La3Sc2GaTe9 (space group P31m, #157) was studied in r2SCAN meta-GGA (remark: doubtful: it includes the strain energy of another functional's geometry), where its energy of mixing from LaScTe3 and LaGaTe3 in the P3m1 structure equals 1.278 meV/atom.